Calculations on triclinic FeCoPt$_6$Cu$_8$ in No. 2 with DFT (r2SCAN) yield an average distance from Fe to its 12 nearest neighbors of 2.637 Å.
Calculations on orthorhombic Fe$_3$CoNi$_{12}$ in No. 38 with DFT (r2SCAN) yield an average distance from Fe to its 12 nearest neighbors of 2.483 Å.